Simulation summary

We ran HSE06 hybrid DFT on a native O interstitial (Oᵢ) in hexagonal Be₃SrO₄ (space group No. 190) (remark: further charges may be stable) and found that its (+1/0) donor level above the valence band is 0.16 eV, its (+1/0) donor level below the conduction band is 5.57 eV, its (0/−2) transition level above the valence band is 2.12 eV and its (0/−2) transition level below the conduction band is 3.61 eV.
When a neutral vacant Sn site (Va_Sn) in fluorite-type Sn₂Pt (Sn-rich regime) is calculated with r2SCAN meta-GGA, the ΔEf is 0.35 eV.
When Sn diffusing interstitially in tetragonal ZrSiO₄ (space group No. 141) (zircon-type, net charge +4) is calculated with r2SCAN meta-GGA (remark: In r2SCAN a form with the displaced host atom further from the guest, or the host further rearranged, lies up to 0.6 eV below the lowest compact form), the migration barrier height along [0 0 1] is 0.63 eV and the upper bound for the barrier height of long-range 3-D migration is 1.39 eV.
When the rock-salt PaN(111) surface (Pa-terminated, with N beneath and, on the other side, N-terminated, with Pa beneath) is calculated with r2SCAN meta-GGA, the averaged surface energy E_surf is 2.23 J/m² and the mean surface stress (fxx + fyy)/2 (tension positive) is -0.7 N/m.
When Co substituting for Sc (Co_Sc) in monoclinic ScSr₂SbO₆ (space group No. 14) is calculated with HSE06 hybrid DFT (remark: further charges may be stable), the (+2/+1) double donor level above the valence band is 0.03 eV, the (+2/+1) double donor level below the conduction band is 5.67 eV, the (+1/0) donor level above the valence band is 0.10 eV, the (+1/0) donor level below the conduction band is 5.61 eV, the (0/−1) acceptor level above the valence band is 1.78 eV and the (0/−1) acceptor level below the conduction band is 3.92 eV.
When interstitial H in stannite Cu2ZnSiTe4 (space group I-42m) is calculated with HSE06 hybrid DFT, the (+1/−1) transition level above the valence band is 0.35 eV and the (+1/−1) transition level below the conduction band is 0.79 eV.
When the (011) surface of SrMn3(PO4)3 (space group Imma) (ending in half a plane of MnO4 over 2 Mn) is calculated with r2SCAN+U, the calculated surface band gap is 0.22 eV.
We ran HSE06 hybrid DFT on C substituting for O (C_O) in monoclinic Ag₂PO₃F (space group No. 15) (8f site, fractional coordinates 0.18, 0.34, 0.32) and found that its (+1/0) donor level above the valence band is 0.52 eV, its (+1/0) donor level below the conduction band is 2.15 eV, its (0/−1) acceptor level above the valence band is 1.72 eV, its (0/−1) acceptor level below the conduction band is 0.96 eV, its (−1/−2) double acceptor level above the valence band is 2.63 eV and its (−1/−2) double acceptor level below the conduction band is 0.04 eV.
We ran HSE06 hybrid DFT on trigonal HgBr₂ (space group No. 164) and found that its calculated Eg (1L) is 3.21 eV.
We ran r2SCAN with HSE06 band edges on interstitial Sc in ZnSc2O4 (space group Fd-3m) (remark: further charges may be stable) and found that its (+3/+2) triple donor level above the valence band is 4.26 eV and its (+3/+2) triple donor level below the conduction band is 0.62 eV.
We ran r2SCAN+rVV10 with HSE06 band edges on a vacant Se site (Va_Se) in monoclinic Hg₂P₂Se₆ (space group No. 15) (8f site, fractional coordinates 0.21, 0.11, 0.16) and found that its zero-phonon transition energy for hole capture by the q = -2 defect is 1.63 eV, its E_rel (h⁺ capture at q = -2) is 0.42 eV, its mean phonon energy Eph for capture of a hole by the -2 charge state is 13 meV, its lower limit on the Huang–Rhys factor for hole capture by a center of charge -2 is 31.6, its classical hole capture barrier from the configuration coordinate diagram (initial charge -2) is 0.88 eV and its peak emission energy Eem for hole capture at charge -2 (if radiative) is 1.21 eV.
When a configurationally random alloy of In₀.₆₂₂Al₀.₃₇₈Sb (space group No. 216) is calculated with r2SCAN+rVV10, the mean first-shell distance R for In–Sb pairs is 2.81 Å and the mean first-shell distance R for Al–Sb pairs is 2.68 Å.